| Formula | Symmetry | Method | V/N [A^3/atom] |
|---|---|---|---|
| Ti3ZrSe6Te2 | No. 6 | PBE+D3(BJ) | 22.7 |